crystal  space group  system  method  remark  energy of substitution [eV]
chalcopyrite CuAlSe2  I-42d  B substituting for Al, 1 in 8  r2SCAN  -  2.62
Rh-Co-Al compound RhCo5Al6  No. 123  point defect Zn_Al (site 1 of 3), 1 in every 24 substituted  PBEsol  -  1.06
WO3  P4/nmm  Te substituting for W, 1 in 8  PET-OMAD-S (machine-learned potential)  -  7.12
Mn3N2 (manganese(II) nitride)  No. 123  point defect Ge_Mn (5-fold site), 1 in every 24 substituted  PBEsol  doubtful: this method may have relaxed the cell to another structure than the given one  2.43
4Hb-tantalum disulfide  -  point defect Al_Ta (site 1 of 2), 1 in every 12 substituted  r²SCAN+SOC  doubtful: it includes the strain energy of another functional's geometry  0.72
Mn2Ni9Sb  P4/mmm  Pb substituting for Sb, 1 in 4  SevenNet-l3i5 (machine-learned potential)  -  1.36
Si3C2Sn  P3m1  P substituting for C (site 2 of 4), 1 in 12  SCAN  doubtful: it includes the strain energy of another functional's geometry  -1.25
Sr-Pt-Au-Ga compound Sr2Pt3AuGa4  No. 21  point defect Al_Ga (site 2 of 3), 1 in every 12 substituted  r2SCAN  -  -0.29
Ba2WInO6 (barium tungsten indium oxide)  No. 225  point defect Cs_Ba, 1 in every 8 substituted  r2SCAN  -  1.62
ZrIr2Zn  Fm-3m  Au substituting for Ir, 1 in 16  HSE06  -  1.67
NbAs2 (niobium diarsenide)  No. 12  point defect Zr_Nb, 1 in every 16 substituted  optB88-vdW  doubtful: it includes the strain energy of another functional's geometry  -0.61
Fe-Ir compound FeIr4  No. 12  point defect Cu_Fe, 1 in every 6 substituted  HSE06  doubtful: it includes the strain energy of another functional's geometry  0.98
4Hb-tantalum diselenide  -  point defect Br_Se (site 2 of 2), 1 in every 32 substituted  BEEF-vdW  doubtful: it includes the strain energy of another functional's geometry  -0.39
Cr2TiTa2C5  R3m  V substituting for Ti, 1 in 4  PBEsol  not the ground state; doubtful: the cells may differ in a second way, such as a distortion that only some of them made, so their differences needn't come from the stated change  0.79
Mg-Y-Rh compound MgYRh  No. 62  point defect Ag_Mg, 1 in every 8 substituted  optB88-vdW  doubtful: it includes the strain energy of another functional's geometry  0.07
La-Ir-Pt compound La3Ir7Pt2  No. 12  point defect Hf_La (16-fold site), 1 in every 9 substituted  optB88-vdW  doubtful: it includes the strain energy of another functional's geometry  -0.07
Chevrel-phase Mo3Se4  -  point defect N_Se (3-fold site), 1 in every 16 substituted  MACE-MPA-0 (machine-learned potential)  -  1.28
InAl2BP4  No. 5  point defect Ga_B, 1 in every 6 substituted  HSE06  -  -2.35
WB (tungsten monoboride)  No. 15  point defect S_B, 1 in every 14 substituted  PBEsol  -  3.90
SnZnSeTe  No. 8  point defect Sb_Se, 1 in every 9 substituted  r²SCAN+rVV10  -  1.64
Y5ScN6 (yttrium scandium nitride)  No. 12  point defect Hf_Y (site 3 of 3), 1 in every 15 substituted  OFR2  doubtful: it includes the strain energy of another functional's geometry  -0.93
Nb-Mo-Ru compound Nb6MoRu  No. 139  point defect Au_Ru, 1 in every 4 substituted  PBEsol  -  0.89
wurtz-stannite Ag2CdGeS4  -  point defect Br_S (site 2 of 3), 1 in every 16 substituted  SCAN+rVV10  doubtful: it includes the strain energy of another functional's geometry  0.74
Ba-Mg-Pd-Zn compound BaMgPdZn  No. 160  point defect Ca_Mg, 1 in every 8 substituted  PBEsol  -  0.45